First-principles data

Q: What does LAK on r2SCAN geometries give for a Zn atom (neighbours O at 1.85, 1.85 and 2.09 Å; H at 1.68 Å; nearest metal Ga at 3.10 Å; 1.68 Å from the defect) at interstitial H (charge 0; as H on metal; nearest metals Zn at 1.7 Å, Ga at 2.0 Å, Zn at 3.3 Å, Zn at 3.7 Å and In at 3.7 Å) in reduced-density amorphous InGaZnO4 (ρ = 4.75 g cm⁻³) (remark: a learned potential made the glass; the structure isn't a minimum in HSE06; this form is never the stable one in HSE06)?
A: The s-like net spin within the atom's PAW radius is -0.017 electrons, the p contribution to the atom's net spin in its projector augmented-wave (PAW) sphere is 0.004 electrons and the d-projected spin population within the atomic PAW sphere is 0.108 electrons.